Simulation summary

Formula	Functional	Breaking Ti-O bond distance at the TS [angstrom]	Magnitude of the imaginary vibrational wavenumber at the saddle point, slab kept rigid [cm⁻¹]	Total net Bader charge of the adsorbed species in the TS geometry [e]	Zero-point energy contribution to the forward activation barrier [eV]
the reaction Ti(CH3CH(CH3)O)(NH3)* → Ti(NH3)* + CH3CH(CH3)O* on N/Ti-terminated TiN(100)	rev-vdW-DF2	2.68	68	0.36	0.00